[TASK] V_P near the interface of pseudomorphic In0.5Ga0.5As on InP(001), in InP, 5.2 Å from interface 1, bonded to 4 In atoms (remark: one site in one model; the same calculation in HSE06 missed its lab check): +1/-1 CTL relative to the In0.5Ga0.5As VBM = 0.45 eV
[DD-r2SCAN] alpha-quartz SiO2, carbon-potassium pair (C_O–K_i), spin-polarized, total moment 2 μB at charge state +1 and 1 μB at charge state 0, not the lowest-energy structure but a metastable one at charge state +1: charge-state transition level (1+/0) referenced to the VBM = 4.15 eV, donor ionization energy (1+/0) = 6.43 eV
[r2SCAN+rVV10//rev-vdW-DF2] SiH2Cl adsorbed on Co/Si-terminated CoSi(100) precovered with 3.2 Me-amd per nm², 1.56 nm² cell, Me-amd: N,N'-dimethylacetamidinate (remark: the same calculation in rev-vdW-DF2 missed its lab check on clean surfaces; the layer has a lower arrangement that the search missed; the slab's lower magnetic state isn't used): formation energy referenced to gas-phase SiH4, HCl and H2 = -1.71 eV
[r2SCAN] non-crystalline In-Zn oxide of metal composition In:Zn = 1:2, O atom (bonded to 4 Zn at 1.95 to 2.02 Å), quenched structure 4, no defects (remark: such values missed their lab check; a learned potential made the glass): NQCC C_Q for ¹⁷O = -2.44 MHz, asymmetry parameter of the nuclear quadrupole interaction = 0.76
[HSE06-D3(BJ)//r2SCAN+rVV10] Si(110):F with one F per top Si, etch step Br(g) → Br (on the site's own Si), with the surface's Si-Si parted (the first reaction of Br• near the Si-Si chain bond of (*Si)(*SiF)SiF2; once the site has reacted with 1 F2), 1.25 nm² surface cell (remark: not checked against measurements; without the halogen atom's spin-orbit coupling): reaction energy referenced to the separated reactants = -1.66 eV
[r2SCAN] amorphous Ga-Zn oxide (Ga:Zn = 1:1), O atom (bonded to 1 Ga and 2 Zn; 2.64 Å from the defect) at an O vacancy (charge 0; the missing O was bonded to 2 Ga and 1 Zn; nearest metals Zn at 1.4 Å, Ga at 1.7 Å, Ga at 3.0 Å, Ga at 3.1 Å and Ga at 3.4 Å) (remark: not checked against measurements; a learned potential made the glass; with the core hole its sign may differ): initial-state O 1s binding energy relative to the average for oxygen in the defect-free film = -0.49 eV, initial-state O 1s core-level shift (CLS) from the same atom's binding energy in the pristine structure = -0.01 eV
[rev-vdW-DF2//r2SCAN+rVV10] H/Ge(111) at a coverage of one H on every top-layer Ge atom, etch step (*Ge)SiH2F → *GeF + SiH2(g) (SiH2 leaving), 1.25 nm² surface cell (remark: r2SCAN+rVV10 missed its lab check on barriers; a lower path may exist; other bonds change too; the products lie above the transition state; the saddle covers only part of the step): ΔE‡ = 2.50 eV, overall reaction barrier, taken as the greatest climb from any state to a later one on the energy profile including desorption = 3.54 eV
[r2SCAN ΔSCF on HSE06 geometries] a-Al2O3/a-InGaZnO4 stack, O atom (bonded to 4 Al at 1.85 to 1.98 Å; 4.0 Å from the defect's centre; 1.1 Å into the amorphous Al2O3 from the interface) at an O vacancy (charge +2; 5.1 Å into the amorphous Al2O3 from the interface) in a stack (remark: atoms' shifts narrowly missed their lab check; one small model of the interface; includes a wider rearrangement of the stack; not converged with the cell's size): O 1s core-electron binding energy shift (ΔCEBE), zeroed at the interior average of the amorphous Al2O3 film without the defect = 1.79 eV
[HSE06 on r2SCAN+rVV10 geometries] wurtzite-phase Al0.67Sc0.33N in which arsenic occupies 8.33% of the anion positions, fully relaxed, one Al32Sc16N44As4 SQS, lowest unconstrained polarization switching pathway found for 48 f.u. (remark: not checked against measurements): ferroelectric switching energy barrier = 53.0 meV per formula unit
[harmonic transition-state theory on RPBE//rev-vdW-DF2] reaction Ir(C2H4)2(Cp)* + O* → Ir(cyclo[CCHCHCHCH])(C2H4)2* + OH* on Ir(111) (remark: an adsorbate's ring lies on the surface, and has nearly left its metal; a lower path, on which other bonds change too, may exist): log10 of the backward rate constant in site⁻¹ s⁻¹ at 300 °C and unit coverages = -3.7
[r2SCAN+rVV10] β2(2×4) InAs (001) slab with an otherwise bare surface, reaction H* + H* → H2(g) (recombinative desorption) at a threefold atom at the trench's edge and the dimer atom that it bears (In-H and As-H), 2.96 nm² surface cell: d(H–H) at the TS (bond formed) = 1.20 Å, TS bond length of the In–H bond that is cleaved = 1.90 Å, TS bond length of the As–H bond that is cleaved = 1.75 Å, lower bound on the imaginary frequency of the transition state = 1319 cm^-1
[LAK on r2SCAN geometries] amorphous Ga2O3, O atom (bonded to 3 Ga; 3.62 Å from the defect) at an O vacancy (charge +2; the missing O was bonded to 3 Ga; nearest metals Ga at 1.4 Å, Ga at 2.0 Å, Ga at 2.3 Å, Ga at 2.7 Å and Ga at 3.3 Å) (remark: such values missed their lab check; a learned potential made the glass): NQCC C_Q for ¹⁷O = 4.24 MHz
[binary-encounter-Bethe (BEB) theory on Hartree-Fock orbitals with an ωB97M-V threshold] gaseous GaCl(NH2)2, name: diamidochlorogallium (remark: this method missed its lab check): peak electron-impact TICS = 10.8 Å²
[RPBE + harmonic transition-state theory on rescaled r2SCAN geometries and vibrations] hexagonal HfB2 (P6/mmm, No. 191), nitrogen hopping between interstitial positions, slowest direction, parallel to [001] (remark: not checked against measurements; a lower path may have been missed): common logarithm of the diffusion constant in m² s⁻¹ at 100 °C = -25.0, common logarithm of the diffusion constant in m² s⁻¹ at 400 °C = -16.8, common logarithm of the diffusion constant in m² s⁻¹ at 800 °C = -12.9, Arrhenius activation energy Ea of diffusion at 400 °C = 1.38 eV, log10 D0 (D0 in m²/s, T = 400 °C) = -6.5
[r2SCAN] non-crystalline In-Zn oxide of metal composition In:Zn = 1:3, O atom (bonded to 1 In and 3 Zn; 3.63 Å from the defect) at interstitial H (charge +1; as a hydroxyl; nearest metals Zn at 2.4 Å, Zn at 2.5 Å, In at 2.6 Å, In at 2.9 Å and Zn at 2.9 Å) (remark: such values missed their lab check; a learned potential made the glass; includes a lasting rearrangement of the glass; the sign means little, as η is near 1): NQCC C_Q for ¹⁷O = 3.39 MHz, asymmetry parameter of the nuclear quadrupole interaction = 0.90
[r2SCAN+rVV10] 4H-SiC(0001), with one OH on each top Si atom, band of the Si-O stretch of OH bonded to Si (3 modes per cell) at the reacting site before the step O-H* + SiMe3(NMe2) → O-SiMe3* + HNMe2, 1.0 nm² cell (remark: an idealized termination): ω_harm (intensity-weighted mean) = 878 cm^-1, harmonic wavenumber after deuteration (H → D) = 876 cm^-1